At the r2SCAN+rVV10 with HSE06 band edges level, Ni replacing Mg ($\mathrm{Ni_{Mg}}$) in cubic ordered Mg$_{0.75}$Cd$_{0.25}$Te (P-43m) shows an ε(0/+) − E$_{v}$ of 0.36 eV, an E$_{c}$ − ε(0/+) of 2.39 eV, an ε(−/0) − E$_{v}$ of 1.82 eV and an E$_{c}$ − ε(−/0) of 0.94 eV.

At the r2SCAN with HSE06 band edges level, Cu in an interstitial position ($\mathrm{Cu_{i}}$) in orthorhombic Si$_{2}$(CN$_{2}$)N$_{2}$ (Aea2) (remark: further charges may be stable) shows an ε(+/2+) − E$_{v}$ of 0.50 eV, an E$_{c}$ − ε(+/2+) of 5.27 eV, an ε(−/+) − E$_{v}$ of 3.62 eV, an E$_{c}$ − ε(−/+) of 2.15 eV, an ε(3−/−) − E$_{v}$ of 5.00 eV and an E$_{c}$ − ε(3−/−) of 0.77 eV.

According to DD-RSH-CAM, Te vacancy in SrSnTeO6 (P312) has an ε(3+/4+) − E$_{v}$ of 1.12 eV, an E$_{c}$ − ε(3+/4+) of 5.52 eV, an ε(2+/3+) − E$_{v}$ of 1.75 eV, an E$_{c}$ − ε(2+/3+) of 4.88 eV, an ε(+/2+) − E$_{v}$ of 3.88 eV and an E$_{c}$ − ε(+/2+) of 2.76 eV.

At the HSE06 level, a missing Al atom ($\mathrm{V_{Al}}$) in monoclinic SrAl$_{4}$O$_{7}$ (strontium aluminum oxide) (C2/c) (at (0.12, 0.44, 0.77), Wyckoff 8f) (remark: further charges may be stable) shows an ε(3−/2−) − E$_{v}$ of 3.27 eV and an E$_{c}$ − ε(3−/2−) of 2.28 eV.

At the HSE06 level, interstitial H in Ba2ZrTiO6 (Fm-3m) (remark: further charges may be stable) shows an ε(0/+) − E$_{v}$ of 3.74 eV and an E$_{c}$ − ε(0/+) of 0.12 eV.

According to HSE06, a S interstitial ($\mathrm{S_{i}}$) in orthorhombic ordered Cd$_{0.5}$Zn$_{0.5}$S (Pna2$_{1}$) has an ε(+/2+) − E$_{v}$ of 0.48 eV, an E$_{c}$ − ε(+/2+) of 2.21 eV, an ε(0/+) − E$_{v}$ of 0.61 eV and an E$_{c}$ − ε(0/+) of 2.08 eV.

According to r2SCAN with HSE06 band edges, interstitial F in KY3F10 (Fm-3m) has an ε(0/+) − E$_{v}$ of 1.10 eV, an E$_{c}$ − ε(0/+) of 8.06 eV, an ε(−/0) − E$_{v}$ of 1.73 eV and an E$_{c}$ − ε(−/0) of 7.43 eV.

According to r2SCAN with HSE06 band edges, a missing F atom ($\mathrm{V_{F}}$) in rhombohedral CdSnF$_{6}$ (cadmium tin fluoride) (R-3) has an ε(−/+) − E$_{v}$ of 4.82 eV and an E$_{c}$ − ε(−/+) of 1.44 eV.

According to r2SCAN with HSE06 band edges, a missing Bi atom ($\mathrm{V_{Bi}}$) in tetragonal intermetallic Hf$_{3}$Ni$_{4}$Bi$_{4}$ (I-42m) (atomic position 4e: 0, 0, 0.27) (remark: further charges may be stable) has an ε(0/+) − E$_{v}$ of 0.34 eV and an E$_{c}$ − ε(0/+) of 0.22 eV.

At the r2SCAN with HSE06 band edges level, C on O's site in ErPO4 (I41/amd) (remark: further charges may be stable; 4f levels left out) shows an ε(+/2+) − E$_{v}$ of 1.62 eV, an E$_{c}$ − ε(+/2+) of 6.47 eV, an ε(0/+) − E$_{v}$ of 2.37 eV, an E$_{c}$ − ε(0/+) of 5.72 eV, an ε(−/0) − E$_{v}$ of 4.19 eV and an E$_{c}$ − ε(−/0) of 3.89 eV.

At the r2SCAN with HSE06 band edges level, a missing Sb atom ($\mathrm{V_{Sb}}$) in double perovskite Ca$_{2}$ScSbO$_{6}$ (remark: further charges may be stable) shows an ε(−/3+) − E$_{v}$ of 1.91 eV, an E$_{c}$ − ε(−/3+) of 3.88 eV, an ε(4−/−) − E$_{v}$ of 2.43 eV, an E$_{c}$ − ε(4−/−) of 3.35 eV, an ε(5−/4−) − E$_{v}$ of 2.53 eV and an E$_{c}$ − ε(5−/4−) of 3.25 eV.

At the HSE06 level, a Cd interstitial ($\mathrm{Cd_{i}}$) in tetragonal CdBeTe$_{2}$ (cadmium beryllium telluride) (I-42d) shows an ε(+/2+) − E$_{v}$ of 1.12 eV, an E$_{c}$ − ε(+/2+) of 1.61 eV, an ε(0/+) − E$_{v}$ of 1.64 eV, an E$_{c}$ − ε(0/+) of 1.09 eV, an ε(2−/0) − E$_{v}$ of 2.46 eV and an E$_{c}$ − ε(2−/0) of 0.28 eV.

According to DD-RSH-CAM, Ge replacing As ($\mathrm{Ge_{As}}$) in orpiment (As$_{2}$S$_{3}$) (P2$_{1}$/c) (atomic position 4e: 0.38, 0.18, 0.01) has an ε(0/+) − E$_{v}$ of 1.21 eV, an E$_{c}$ − ε(0/+) of 1.82 eV, an ε(−/0) − E$_{v}$ of 1.37 eV and an E$_{c}$ − ε(−/0) of 1.66 eV.

At the r2SCAN with HSE06 band edges level, interstitial H in BiCuPdSe3 (P212121) (remark: further charges may be stable) shows an ε(−/+) − E$_{v}$ of 0.93 eV and an E$_{c}$ − ε(−/+) of 0.07 eV.

According to HSE06, Cl on S's site in SrCuSF (P4/nmm) has an ε(−/+) − E$_{v}$ of 2.22 eV and an E$_{c}$ − ε(−/+) of 0.65 eV.

At the HSE06 level, a copper monovacancy (V_Cu) in stannite-type copper zinc germanium sulfide shows an ε(−/0) − E$_{v}$ of 0.09 eV and an E$_{c}$ − ε(−/0) of 1.55 eV.

At the HSE06 level, Na replacing Ba ($\mathrm{Na_{Ba}}$) in orthorhombic Ba$_{2}$Ge (barium germanide) (Pnma) (4c lattice site at (0.15, 0.25, 0.58) in reduced coordinates) shows an ε(−/0) − E$_{v}$ of 0.00 eV and an E$_{c}$ − ε(−/0) of 0.31 eV.

At the DD-RSH-CAM level, a missing Nb atom ($\mathrm{V_{Nb}}$) in orthorhombic Cs$_{5}$Nb$_{2}$S$_{4}$Cl$_{9}$ (Immm) (remark: further charges may be stable) shows an ε(−/0) − E$_{v}$ of 1.20 eV, an E$_{c}$ − ε(−/0) of 2.96 eV, an ε(2−/−) − E$_{v}$ of 2.06 eV, an E$_{c}$ − ε(2−/−) of 2.10 eV, an ε(3−/2−) − E$_{v}$ of 2.71 eV and an E$_{c}$ − ε(3−/2−) of 1.45 eV.

At the HSE06 level, Mo vacancy in Sr2MgMoO6 (I4/m) (remark: further charges may be stable) shows an ε(3+/4+) − E$_{v}$ of 0.27 eV, an E$_{c}$ − ε(3+/4+) of 3.28 eV, an ε(2+/3+) − E$_{v}$ of 0.84 eV, an E$_{c}$ − ε(2+/3+) of 2.70 eV, an ε(2−/2+) − E$_{v}$ of 2.18 eV and an E$_{c}$ − ε(2−/2+) of 1.37 eV.

At the DD-RSH-CAM level, Ag on the Mg site ($\mathrm{Ag_{Mg}}$) in maricite-type AgMgVO$_{4}$ shows an ε(0/+) − E$_{v}$ of 0.33 eV, an E$_{c}$ − ε(0/+) of 4.91 eV, an ε(−/0) − E$_{v}$ of 1.75 eV and an E$_{c}$ − ε(−/0) of 3.49 eV.

At the r²SCAN level, B replacing C neighboring F in an interstitial position ($\mathrm{B_{C}}$–$\mathrm{F_{i}}$) in 4H-SiC (remark: B_C–F_i(+4) may not be converged) shows an ε(2+/4+) − E$_{v}$ of -0.12 eV.

At the PBE0 level, B replacing Si neighboring O on the N site ($\mathrm{B_{Si}}$–$\mathrm{O_{N}}$) in sinoite (Si$_{2}$N$_{2}$O) shows an ε(0/+) − E$_{v}$ of 0.41 eV and an ε(2−/0) − E$_{v}$ of 6.11 eV.

According to r2SCAN with HSE06 band edges, Al on the Mo site ($\mathrm{Al_{Mo}}$) in tetragonal Al$_{2}$MoO$_{6}$ (aluminum molybdenum oxide) (P4$_{2}$/mnm) (remark: further charges may be stable) has an ε(3−/2−) − E$_{v}$ of 1.56 eV and an E$_{c}$ − ε(3−/2−) of 0.65 eV.

According to DD-RSH-CAM, a missing As atom ($\mathrm{V_{As}}$) in chalcopyrite BeSiAs$_{2}$ has an ε(0/+) − E$_{v}$ of 0.71 eV, an E$_{c}$ − ε(0/+) of 0.97 eV, an ε(−/0) − E$_{v}$ of 1.38 eV and an E$_{c}$ − ε(−/0) of 0.30 eV.

According to PBE0, a missing Sc atom ($\mathrm{V_{Sc}}$) in cubic Sc$_{2}$O$_{3}$ (Ia-3) (remark: the host may rearrange around v_Sc(+2); the host may rearrange around v_Sc(+1); a lower state of v_Sc(+2) may be missing) has an ε(+/2+) − E$_{v}$ of 1.07 eV.

According to r2SCAN with HSE06 band edges, C on O's site in cristobalite-type BAsO4 (I-4) (remark: further charges may be stable) has an ε(2+/4+) − E$_{v}$ of 1.28 eV, an E$_{c}$ − ε(2+/4+) of 5.58 eV, an ε(+/2+) − E$_{v}$ of 2.51 eV, an E$_{c}$ − ε(+/2+) of 4.36 eV, an ε(0/+) − E$_{v}$ of 2.57 eV and an E$_{c}$ − ε(0/+) of 4.29 eV.

According to HSE06, a missing S atom ($\mathrm{V_{S}}$) in monoclinic LaCuS$_{2}$ (lanthanum copper sulfide) (P2$_{1}$/c) (atomic position 4e: 0.42, 0.12, 0.72) (remark: further charges may be stable) has an ε(0/2+) − E$_{v}$ of 1.25 eV, an E$_{c}$ − ε(0/2+) of 0.95 eV, an ε(−/0) − E$_{v}$ of 1.95 eV, an E$_{c}$ − ε(−/0) of 0.25 eV, an ε(2−/−) − E$_{v}$ of 2.11 eV and an E$_{c}$ − ε(2−/−) of 0.08 eV.

At the HSE06 level, Mg replacing Sn ($\mathrm{Mg_{Sn}}$) in rutile SnO$_{2}$ shows an ε(2−/−) − E$_{v}$ of 1.27 eV and an E$_{c}$ − ε(2−/−) of 1.57 eV.

According to HSE06, an Ag interstitial ($\mathrm{Ag_{i}}$) in orthorhombic AgCu$_{2}$PS$_{4}$ (Pmn2$_{1}$) has an ε(−/+) − E$_{v}$ of 1.91 eV and an E$_{c}$ − ε(−/+) of 0.52 eV.

At the DD-RSH-CAM level, Li on Sr's site in SrLaInO4 (Pca21) shows an ε(+/2+) − E$_{v}$ of 0.82 eV, an E$_{c}$ − ε(+/2+) of 4.69 eV, an ε(0/+) − E$_{v}$ of 1.61 eV, an E$_{c}$ − ε(0/+) of 3.90 eV, an ε(−/0) − E$_{v}$ of 1.63 eV and an E$_{c}$ − ε(−/0) of 3.89 eV.

At the r2SCAN with HSE06 band edges level, N replacing S ($\mathrm{N_{S}}$) in tetragonal AgMg$_{2}$InS$_{4}$ (silver magnesium indium sulfide) (I-42m) shows an ε(−/0) − E$_{v}$ of 1.10 eV and an E$_{c}$ − ε(−/0) of 1.72 eV.

At the r2SCAN with HSE06 band edges level, In replacing Cd ($\mathrm{In_{Cd}}$) in monoclinic Cu$_{2}$CdSnSe$_{3}$S (Cm) shows an ε(0/+) − E$_{v}$ of 0.73 eV and an E$_{c}$ − ε(0/+) of 0.01 eV.